DFT results

single Ir atom on S-deficient freestanding monolayer 1T-PtS₂, one S atom removed from the top surface; RPBE on r2SCAN+rVV10 geometries (remark: not checked against measurements; from below, a trap on the path costs more to leave); barrier to pass through the sheet from where it lands (from above) 2.10 eV; barrier to pass through the sheet from where it lands (from below) 0.96 eV
lone antimony adatom on suspended monolayer 1H-WS₂ with a tungsten monovacancy; rev-vdW-DF2 on r2SCAN+rVV10 geometries (remark: not checked against measurements; a trap on the path costs more to leave; assumes that the spin changes freely; leaving the opening costs more); barrier to pass through the sheet from where it lands 1.28 eV
isolated Ru atom on defective free-standing ML 1H-MoS₂ (one V_S, upper S sublayer); rev-vdW-DF2 on r2SCAN+rVV10 geometries (remark: not checked against measurements; assumes that the spin changes freely); barrier to pass through the sheet from where it lands (from above) 3.80 eV; barrier to pass through the sheet from where it lands (from below) 2.05 eV
isolated Sr atom on a suspended pristine 1H-MoS₂ monolayer; r2SCAN+rVV10 (remark: not checked against measurements; assumes that the spin changes freely); barrier to pass through the sheet from where it lands 7.85 eV
single Ru atom on S-deficient freestanding monolayer 1T-PtS₂, with a closest pair of S atoms removed from the top and bottom surfaces; HSE06+rVV10 on r2SCAN+rVV10 geometries (remark: not checked against measurements; the empty opening is metastable; a trap on the path costs more to leave; assumes that the spin changes freely; leaving the opening costs more); barrier to pass through the sheet from where it lands 1.27 eV
single Fe atom adsorbed on a free-standing 1H-MoS₂ monolayer containing one substitutional Nb at one Mo site; rev-vdW-DF2 on r2SCAN+rVV10 geometries (remark: not checked against measurements; the path crosses beside the opening); barrier to pass through the sheet from where it lands 2.36 eV
isolated Mo atom on a suspended pristine 1H-MoSe₂ monolayer; r2SCAN+rVV10 (remark: not checked against measurements; a trap on the path costs more to leave; assumes that the spin changes freely); barrier to pass through the sheet from where it lands 0.80 eV
one Bi atom on free-standing monolayer h-BN with a divacancy; rev-vdW-DF2 on r2SCAN+rVV10 geometries (remark: not checked against measurements; leaving the opening costs more); barrier to pass through the sheet from where it lands 2.63 eV
one Ni atom on free-standing graphene with a six-atom hole (one ring) whose 6 rim atoms are replaced by N; r2SCAN+rVV10 (remark: not checked against measurements; the atom falls into the opening, which then holds it; leaving the opening costs more); barrier to pass through the sheet from where it lands 0.00 eV
Rh (single atom) / free-standing pristine 1L 1T-PtSe₂; RPBE on r2SCAN+rVV10 geometries (remark: not checked against measurements; may not be converged; a trap on the path costs more to leave); barrier to pass through the sheet from where it lands 1.29 eV
single Cu atom on free-standing graphene with a four-atom hole made by removing one C and the three atoms bonded to it, whose 6 rim atoms each carry one H; r2SCAN+rVV10 (remark: not checked against measurements); barrier to pass through the sheet from where it lands 0.99 eV
single Ir atom on Se-deficient freestanding monolayer GaSe, one Se atom removed from the top surface; r2SCAN+rVV10 (remark: not checked against measurements; a trap on the path costs more to leave; from below, a trap on the path costs more to leave; assumes that the spin changes freely; leaving the opening costs more); barrier to pass through the sheet from where it lands (from above) 4.45 eV; barrier to pass through the sheet from where it lands (from below) 0.15 eV
Cd atom adsorbed on free-standing defective graphene with a tetravacancy, one C and its first-neighbour shell being absent; RPBE on r2SCAN+rVV10 geometries (remark: not checked against measurements; the saddle is unconfirmed); barrier to pass through the sheet from where it lands 2.46 eV
one Y atom on free-standing monolayer 1H-MoS2 with three empty S columns about one ring; HSE06+rVV10 on r2SCAN+rVV10 geometries (remark: not checked against measurements; leaving the opening costs more); barrier to pass through the sheet from where it lands 2.92 eV
one Cu atom on a suspended 1H-MoS₂ monolayer having a single upper-face S vacancy, with 2% biaxial tensile strain; r2SCAN+rVV10 (remark: not checked against measurements); barrier to pass through the sheet from where it lands (from above) 3.77 eV; barrier to pass through the sheet from where it lands (from below) 2.82 eV
single Ti adatom on free-standing pristine graphene under 6% biaxial tensile strain; rev-vdW-DF2 on r2SCAN+rVV10 geometries (remark: not checked against measurements); barrier to pass through the sheet from where it lands 4.32 eV
isolated Zn atom on substrate-free 1H-WS₂ single layer with two side-by-side through-thickness S divacancies; HSE06+rVV10 on r2SCAN+rVV10 geometries (remark: not checked against measurements); barrier to pass through the sheet from where it lands 2.04 eV
Mo adatom on free-standing graphene with a divacancy; HSE06+rVV10 on r2SCAN+rVV10 geometries (remark: not checked against measurements; leaving the opening costs more); barrier to pass through the sheet from where it lands 1.59 eV
single Ca atom on free-standing graphene with a four-atom hole made by removing one C and the three atoms bonded to it, whose 6 rim atoms each carry one H; RPBE on r2SCAN+rVV10 geometries (remark: not checked against measurements; leaving the opening costs more); barrier to pass through the sheet from where it lands 0.58 eV
single Na atom on S-deficient freestanding monolayer 1T-ZrS₂, one S atom removed from the top surface; RPBE on r2SCAN+rVV10 geometries (remark: not checked against measurements; a trap on the path costs more to leave); barrier to pass through the sheet from where it lands (from above) 2.62 eV; barrier to pass through the sheet from where it lands (from below) 2.96 eV
one silver atom on an unsupported 1H-WS₂ monolayer with two neighbouring sulfur vacancies on the upper side; r2SCAN+rVV10 (remark: not checked against measurements); barrier to pass through the sheet from where it lands (from above) 6.03 eV; barrier to pass through the sheet from where it lands (from below) 4.59 eV
one Mn atom on substrate-free monolayer 1H-MoSe₂ with a Mo-centred vacancy including three of its first-shell Se atoms (cut from the top face); RPBE on r2SCAN+rVV10 geometries (remark: not checked against measurements; the top is a crossing of two electronic states; assumes that the spin changes freely; leaving the opening costs more; this method shows no barrier at that structure); barrier to pass through the sheet from where it lands (from above) -0.03 eV; barrier to pass through the sheet from where it lands (from below) -0.03 eV
isolated Mo atom on free-standing monolayer 1H-MoS₂ stretched biaxially by 2%, with two closest-spaced S vacancies on opposite faces; rev-vdW-DF2 on r2SCAN+rVV10 geometries (remark: not checked against measurements; leaving the opening costs more); barrier to pass through the sheet from where it lands 1.90 eV
single W adatom on suspended graphene with one C vacancy, biaxially stretched by 6%; r2SCAN+rVV10 (remark: not checked against measurements; leaving the opening costs more); barrier to pass through the sheet from where it lands 1.49 eV